Simulation summary

Task: estimate the HSE06 on r2SCAN geometries result for an O atom (bonded to 3 In at 2.03 to 2.13 Å) (the higher in coupling of 2 such) in amorphous In-Ga-Zn oxide (In:Ga:Zn = 4:1:1) (defect-free, quenched sample 7) (remark: such values missed their lab check; a learned potential made the glass).
Answer: ¹⁷O quadrupole coupling C_Q (eQV_zz/h) 6.17 MHz

Task: estimate the r²SCAN result for Si-doped wurtzite Al₀.₇₅Sc₀.₂₅N with Si on 6.25% of cation sites and charge-compensating vacancies on 2.08% of cation sites ((0001) film at -3% biaxial strain, one quasi-random Al32Sc12Si3N48 cell, lowest unconstrained path found for polarization reversal in 48 formula units) (remark: not checked against measurements).
Answer: ferroelectric switching barrier 60.9 meV per formula unit